Calculated properties

Ag2CuAsO4 (space group P1); r2SCAN; enthalpy of formation: -0.77 eV/atom
NaTl-type NaIn; r2SCAN; electron-phonon coupling parameter λ_ep: 0.22; percentage of the electron-phonon coupling constant λ from the three lowest branches: 46 %; superconducting critical temperature T_c: 0.00 K; superconducting critical temperature T_c (anisotropic calculation): 0.00 K; γ (with electron-phonon mass enhancement): 0.92 mJ/(K² mol of formula units); D(E_F) including both spins: 0.16 per eV per atom